According to r²SCAN+rVV10 on rescaled rev-vdW-DF2 geometries, a single fluorine atom substituted into the molybdenum lattice 2.1 Å beneath the (110) face (relaxed F position: off-site) (remark: the same calculation in rev-vdW-DF2 missed its lab check on pure metals; metastable, as the impurity lies over 1 eV lower away from the site) has an E_sub (F from HF(g) − ½H2(g), Mo to Mo(s)) of 3.72 eV and a solute segregation energy (zero at the corresponding site 4.4 Å deep, negative where this site is more stable) of -0.04 eV.